{"compound": "Na2Sr3Si5", "space_group": "Cmcm", "method": "DFT (PBE)", "ρ [g/cm³]": 2.81, "energy above the lowest-energy combination of other phases [meV atom⁻¹]": 41, "crystal binding energy relative to isolated atoms [eV atom⁻¹]": 3.25, "N(E_F) [per eV per atom]": 0.23}
{"compound": "MoCl3", "space_group": "P63/mcm, hexagonal", "system": "kelvin: 600", "method": "PBEsol+DMFT on the frontier bands at 600 K, paramagnetic", "paramagnetic gap from DMFT on the frontier bands [eV]": 2.0, "screened local moment along a single axis in paramagnetic frontier-band DMFT [μ_B]": 2.9, "instantaneous m_loc along one axis (DMFT, frontier bands) [μ_B]": 2.95}
{"compound": "RhZr2Se6", "space_group": "P-31m", "method": "DFT (r2SCAN)", "ρ [g/cm³]": 5.56, "energy above the lowest-energy combination of other phases [meV atom⁻¹]": 101, "crystal binding energy relative to isolated atoms [eV atom⁻¹]": 4.68, "N(E_F) [per eV per atom]": 0.44}
{"compound": "KCrPO4", "space_group": "Pmn21, orthorhombic", "method": "r2SCAN+U", "formation energy [eV atom⁻¹]": -2.36}
{"compound": "Mn3Co6Ge2Si", "space_group": "Immm, orthorhombic", "method": "DFT (r2SCAN)", "largest atomic magnetic moment [μ_B]": 3.16, "magnetization [T]": 1.29, "absolute value of the spin polarization at E_F [%]": 92, "energetic preference for ferromagnetism over the lowest-lying alternative ordering [meV per magnetic atom]": 119}
{"compound": "Bi2Hf2S7", "space_group": "P-3m1, trigonal", "system": "start: r²SCAN", "method": "GW (G0W0 from r2SCAN)", "calculated band gap E_g [eV]": 1.61}
{"compound": "Ba4FeO5", "space_group": "Pmmm, orthorhombic", "method": "r2SCAN+U+rVV10", "net magnetic moment μ [μB/atom]": 0.00}
{"compound": "La5Ru2Sn", "space_group": "I4/mcm", "method": "DFT (PBE)", "formation energy [eV atom⁻¹]": -0.43}